Relaxed structures from a DFT study of these cases:
- Ag on Sc's site in ScAl (Pm-3m)
- Ag on Al's site in ScAl (Pm-3m)
- dissolved Ag in ScAl (Pm-3m)
- Ag migration by the vacancy mechanism in ScAl (Pm-3m)

They can include metastable forms and reference structures, such as a clean host or a free molecule. Learned potentials proposed many of the starting structures, and made any amorphous part.

The perfect supercell (54 Al and 54 Sc atoms), relaxed in r2SCAN:
108
Lattice="10.1124 0 10.1124 0 10.1124 10.1124 0 -10.1124 10.1124" pbc="T T T"
Sc 3.365 -0.001 3.371
Al 1.68 -1.686 5.057
Al 1.68 1.685 5.057
Sc 3.365 -3.372 6.742
Sc 3.365 -0.001 6.742
Sc 6.736 -0.001 6.742
Sc 3.365 3.37 6.742
Al 1.68 -5.057 8.427
Al 1.68 -1.686 8.427
Al 5.05 -1.686 8.427
Al 1.68 1.685 8.427
Al 5.05 1.684 8.428
Al 1.68 5.055 8.427
Sc 3.365 -6.742 10.113
Sc 3.365 -3.372 10.113
Sc 6.736 -3.372 10.113
Sc 3.365 -0.001 10.113
Sc 6.736 -0.001 10.113
Sc 10.107 -0.001 10.112
Sc 3.365 3.37 10.113
Sc 6.736 3.37 10.113
Sc 3.365 6.741 10.113
Al 1.679 -8.428 11.798
Al 1.679 -5.057 11.798
Al 5.051 -5.057 11.798
Al 1.679 -1.687 11.798
Al 5.05 -1.686 11.798
Al 8.421 -1.686 11.798
Al 1.679 1.685 11.798
Al 5.05 1.684 11.798
Al 8.421 1.684 11.798
Al 1.679 5.055 11.798
Al 5.05 5.055 11.798
Al 1.679 8.426 11.798
Sc 3.365 -6.742 13.483
Sc 6.736 -6.743 13.483
Sc 3.365 -3.372 13.483
Sc 6.736 -3.372 13.483
Sc 10.107 -3.372 13.484
Sc 3.365 -0.001 13.484
Sc 6.736 -0.001 13.483
Sc 10.107 -0.001 13.484
Sc 3.365 3.37 13.483
Sc 6.736 3.37 13.483
Sc 10.106 3.37 13.484
Sc 3.365 6.741 13.483
Sc 6.736 6.741 13.483
Al 5.05 -8.428 15.169
Al 1.679 -5.057 15.169
Al 5.05 -5.057 15.168
Al 8.421 -5.057 15.169
Al 1.68 -1.687 15.169
Al 5.05 -1.686 15.169
Al 8.421 -1.686 15.169
Al 1.68 1.685 15.169
Al 5.05 1.684 15.169
Al 8.421 1.684 15.169
Al 1.68 5.055 15.169
Al 5.05 5.055 15.168
Al 8.421 5.055 15.169
Al 5.05 8.426 15.169
Sc 6.736 -6.742 16.854
Sc 10.106 -6.742 16.854
Sc 3.365 -3.372 16.854
Sc 6.735 -3.372 16.854
Sc 10.107 -3.372 16.854
Sc 3.365 -0.001 16.854
Sc 6.736 -0.001 16.854
Sc 10.107 -0.001 16.854
Sc 3.365 3.37 16.854
Sc 6.736 3.37 16.854
Sc 10.106 3.37 16.854
Sc 6.735 6.741 16.854
Sc 10.106 6.741 16.854
Al 8.421 -8.428 18.54
Al 5.05 -5.057 18.54
Al 8.421 -5.057 18.54
Al 1.68 -1.687 18.539
Al 5.05 -1.686 18.54
Al 8.421 -1.687 18.54
Al 1.68 1.685 18.54
Al 5.051 1.684 18.54
Al 8.421 1.684 18.54
Al 5.051 5.055 18.54
Al 8.421 5.055 18.54
Al 8.421 8.426 18.539
Sc 10.106 -6.742 20.225
Sc 6.736 -3.372 20.225
Sc 10.107 -3.372 20.225
Sc 3.365 -0.001 20.225
Sc 6.736 -0.001 20.225
Sc 10.107 -0.001 20.225
Sc 6.736 3.37 20.225
Sc 10.106 3.37 20.225
Sc 10.106 6.741 20.225
Al 8.421 -5.057 21.91
Al 5.05 -1.686 21.91
Al 8.421 -1.686 21.91
Al 5.051 1.684 21.91
Al 8.421 1.684 21.91
Al 8.421 5.055 21.911
Sc 10.106 -3.372 23.596
Sc 6.736 -0.001 23.596
Sc 10.107 -0.001 23.596
Sc 10.106 3.37 23.596
Al 8.421 -1.686 25.282
Al 8.421 1.684 25.281
Sc 10.107 -0.001 26.967
